Calculated properties

When orthorhombic Sc3In2N5 (scandium indium nitride) (Immm, orthorhombic) (at a pressure of 5 GPa) is calculated with LDA, the cell length a is 3.166 angstrom, the cell length b is 4.484 angstrom, the c lattice constant is 15.73 angstrom, the crystallographic density Dx is 6.464 g/cm³, the average distance from each atom to its closest neighbor is 2.203 angstrom and the shortest N nearest-neighbour distance is 2.159 angstrom.
When rhombohedral Ag2 Bi1 O6 P1 (R3, rhombohedral) (uniaxially strained by -2.4% along [0001]) is calculated with LDA, the cell length a is 5.303 angstrom, the c lattice constant is 14.74 angstrom, the crystallographic density Dx is 7.657 g/cm³, the average distance from each atom to its closest neighbor is 1.863 angstrom, the shortest Ag nearest-neighbour distance is 2.181 angstrom and the longest Ag bond length in the first coordination shell is 2.391 angstrom.
We ran PBEsol on monoclinic Ge3 Sn2 Te5 (C2/m, monoclinic) and found that its cell length a is 14.25 angstrom, its cell length b is 4.277 angstrom, its c lattice constant is 10.49 angstrom, its crystallographic density Dx is 6.526 g/cm³, its average distance from each atom to its closest neighbor is 2.982 angstrom and its lattice parameter β (conventional cell) is 119.5 °.
We ran PBE+U on Hg4CoO5 (C2/m) and found that its cell length a is 6.012 angstrom, its cell length b is 3.395 angstrom, its c lattice constant is 15.60 angstrom and its lattice parameter β (conventional cell) is 98.10 °.
We ran PBEsol on hexagonal Mn2 S1 Se1 (P-6m2, hexagonal) (at a pressure of 20 GPa) and found that its cell length a is 3.161 angstrom, its c lattice constant is 5.663 angstrom, its crystallographic density Dx is 7.487 g/cm³, its average distance from each atom to its closest neighbor is 2.270 angstrom, its shortest Mn nearest-neighbour distance is 2.227 angstrom and its longest Mn bond length in the first coordination shell is 2.555 angstrom.
We ran rev-vdW-DF2 on SnCdO2 (P4mm) (at 2 GPa) and found that its cell length a is 3.940 angstrom, its c lattice constant is 13.86 angstrom, its crystallographic density Dx is 6.091 g/cm³, its average distance from each atom to its closest neighbor is 2.208 angstrom, its shortest Cd nearest-neighbour distance is 2.159 angstrom and its longest Cd bond length in the first coordination shell is 2.257 angstrom.
We ran PBE on monoclinic Ge2 Ni3 Pt1 Si2 (Pm, monoclinic) (+1% equibiaxial strain in (100)) and found that its cell length a is 5.377 angstrom, its cell length b is 3.504 angstrom, its c lattice constant is 5.919 angstrom, its crystallographic density Dx is 8.527 g/cm³, its average distance from each atom to its closest neighbor is 2.368 angstrom and its shortest Pt nearest-neighbour distance is 2.476 angstrom.
We ran PBEsol on rhombohedral Ba2LaRuO6 (barium lanthanum ruthenium oxide) (R-3, rhombohedral) and found that its cell length a is 6.054 angstrom, its c lattice constant is 14.59 angstrom, its crystallographic density Dx is 6.570 g/cm³ and its average distance from each atom to its closest neighbor is 2.156 angstrom.